According to r2SCAN+rVV10, the reaction O-H* + HfCl4 → O-HfCl3* + HCl at a full inhibitor layer of butanoic acid (bound by nPrCOOH + OH* → C4H7O2* + H2O; 3.4 per nm²), less one molecule per cell, on amorphous SiO2 with 4.1 OH per nm² (1.45 nm² cell) (remark: not checked against measurements; an unconfirmed saddle; one patch of a glass that a learned potential made; the slab has a lower form) has an E<sub>TS</sub> relative to the separated reactants of -1.16 eV, an activation energy E<sub>a</sub> referenced to the adsorbed state of 0.68 eV and a transition-state energy difference between the inhibited and uninhibited surfaces (inhibited − uninhibited, each at its best site) of -0.43 eV. At the optB88-vdW//r2SCAN+rVV10 level, the reaction CoCp(CO)2 → Co(C5H5)(CO)* + CO* (CoCp(CO)2 = dicarbonyl(cyclopentadienyl)cobalt) at a full inhibitor layer of bis(dimethylamino)dimethylsilane (bound by SiMe2(NMe2)2 → SiC6H17N2* + ½ H2; 1.9 per nm²), less one molecule per cell, on bare Ru(0001) (1.57 nm² cell) (remark: not checked against measurements; from a constrained structure, not a true saddle) shows an E<sub>TS</sub> relative to the separated reactants of -2.96 eV and an activation energy E<sub>a</sub> referenced to the adsorbed state of -0.06 eV. At the r2SCAN+rVV10 level, the reaction ZrCl4 → ZrCl3* + Cl* at a full inhibitor layer of butanethiol (bound by BuSH → C4H9* + S* + ½ H2; 2.7 per nm²) on clean W(110) (1.48 nm² cell) (remark: not checked against measurements; the inhibitors move aside, over an unknown barrier; the top may be a constrained point on the way into the layer) shows an E<sub>TS</sub> relative to the separated reactants of -0.13 eV.